crystal  theory  remark  ω_max(Γ) [cm⁻¹]
monoclinic RuP4  DFT-PBEsol  without LO-TO splitting  513
L12 Au3Cu  PET-OMat-S (machine-learned potential)  without LO-TO splitting  152